Q: What does TASK give for monoclinic AlNbO4 (C2/m)?
A: The calculated bandgap is 4.51 eV.

Task: estimate the r2SCAN+rVV10 result for tetragonal In₃AsSe₂ (I4/mmm).
Answer: calculated bandgap 0.00 eV